Calculated properties

Q: What does r2SCAN ΔSCF on r2SCAN+rVV10 geometries give for a surface Rh atom (bonded to 9 Rh, and to Cl and Mo of the adsorbate; 0.2 Å above the adsorbate-free surface's top heavy atom; one of 2 alike) beside intact adsorbed MoCl5 on pristine Rh(111) (coverage 1.01 per nm²) (remark: its lab check passed, but had no case like this; includes a rearrangement of the slab)?
A: The Rh 3d5/2 BE (vs. EF, one-point calibration to experiment) is 307.06 eV, the Rh 3d5/2 core-level shift with respect to the substrate line is -0.16 eV, the initial-state component of the Rh 3d5/2 binding energy shift with respect to the substrate line is -0.27 eV and the final-state term of ΔEB(Rh 3d5/2) relative to the substrate peak is 0.11 eV.